Computed values

- Li3Sb(110) on BaSnO3(110), lattice match 2: r2SCAN+rVV10 with HSE06 band edges band offset VBM(Li3Sb) − VBM(BaSnO3) 3.35 eV, band offset CBM(Li3Sb) − CBM(BaSnO3) 1.79 eV
- ZrSe3(001)/tetragonal BaTiO3(100) interface: r2SCAN+rVV10 separation work 0.440 J m-2, minimum distance across the interface d_min 2.94 angstrom, interfacial dipole -0.484 eV
- Im-3m W(110) on Fd-3m ZnAl2O4(110): r2SCAN+rVV10 (remark: this method failed a lab check: work of separation) separation work 2.10 J m-2
- amorphous Al0.5Si0.5O1.5N0.17 on GaN: r2SCAN with hybrid band edges (remark: a learned potential made the glass) VBO (barrier for holes from GaN into Al0.5Si0.5O1.5N0.17) 1.07 eV
- MgBr2/In2Se3-tet bilayer: r2SCAN+rVV10 with HSE06 band edges (remark: this method failed a lab check: barrier for holes) band offset VBM(In2Se3-tet) − VBM(MgBr2) 2.54 eV
- R-3m PtCoO2(0001) on P63/mmc WSe2(0001): r2SCAN+rVV10 (remark: this method failed a lab check: work of separation) separation work 2.12 J m-2
- Cs2HgO2(001) on hexagonal BN(0001): r2SCAN+rVV10 with HSE06 band edges band offset VBM(Cs2HgO2) − VBM(BN) 2.91 eV, band offset CBM(Cs2HgO2) − CBM(BN) 0.804 eV
- MnIr(112)/PrPt2(110) interface: r2SCAN+rVV10 separation work 4.17 J m-2, minimum distance across the interface d_min 2.64 angstrom, interfacial contact potential 0.753 eV
- film of Cu(110) on rhombohedral Al2O3(01-12): r2SCAN+rVV10 with HSE06 band edges (remark: this method failed a lab check: a barrier's change between two metals on one substrate) n-SBH 3.69 eV, p-SBH 4.51 eV [experiment: Cu on Al2O3 (amorphous): Schottky barrier for electrons = 3.6 eV (ALD film on (100) Si, not crystallized, internal photoemission)]
- Si/Si0.6875Ge0.3125 on Si0.25Ge0.75(001): HSE06 + SOC band offset CBM(Si0.6875Ge0.3125) − CBM(Si) 0.251 eV, band offset VBM(Si) − VBM(Si0.6875Ge0.3125) -0.148 eV, calculated energy gap of Si 0.627 eV, calculated energy gap of Si0.6875Ge0.3125 0.730 eV
- β-Al0.25In0.25Ga1.5O3/β-AlGa0.5In0.5O3, coherently strained to (001)-oriented β-Ga2O3: a dielectric-dependent hybrid + SOC (remark: this method failed a lab check: barrier for holes) band offset VBM(β-Al0.25In0.25Ga1.5O3) − VBM(β-AlGa0.5In0.5O3) -0.0336 eV
- SiB3(100) on KCl(100): r2SCAN+rVV10 with HSE06 band edges band offset VBM(SiB3) − VBM(KCl) 3.32 eV, band offset CBM(SiB3) − CBM(KCl) -1.08 eV
- SrTe(100) on CdZnTe2(100) [zincblende (110)], lattice match 2: r2SCAN+rVV10 with HSE06 band edges band offset VBM(SrTe) − VBM(CdZnTe2) -0.453 eV, band offset CBM(SrTe) − CBM(CdZnTe2) 0.215 eV
- ZnGeAs2(100)/Ge(100) interface, lattice match 2: r2SCAN+rVV10 minimum distance across the interface d_min 2.46 angstrom
- InSe on MgPSe3: HSE06 with r2SCAN's spin-orbit shift calculated energy gap of MgPSe3 3.04 eV, calculated energy gap of InSe 2.39 eV
- orthorhombic BaZnS2 in Pnma, no. 62: r²SCAN magnetic moment 0.00 μ_B/atom